Calculated properties

When Y4MgGeSi2 (I4/mcm) is calculated with DFT (r2SCAN), the bulk modulus B is 75 GPa. When La3Os (Pnma) is calculated with DFT (r2SCAN), the ρ is 8.03 g/cm³, the formation energy with respect to competing phases is 20 meV atom⁻¹, the crystal binding energy relative to isolated atoms is 5.13 eV per atom and the DOS at the Fermi level is 1.12 per eV per atom. When Ru1 Si1 Te1 (P2$_1$/c, No. 14) is calculated with r2SCAN+rVV10, the rigidity modulus is 46 GPa and the Young modulus is 122 GPa. We ran a fit to the RPA's screening (on r2SCAN's bands) on carbon dioxide-V and found that its range-separation parameter μ is 1.59 Å⁻¹.